Task: estimate the vdW-DF-cx result for GaO6Pb2V in #123.
Answer: volume 11.6 Å³/atom